Computed values

Q: What does DFT-HSE06 give for Pt2CoSc3 in #123?
A: The total magnetic moment per atom is 0.17 μ_B/atom.

Q: What does PET-OMat-S (machine-learned potential) give for SnCdAsSb in #160 (uniaxial strain ∥ [0001]: +3%)?
A: The lowest zone-center optical phonon frequency (negative if imaginary) is 36.66 1/cm.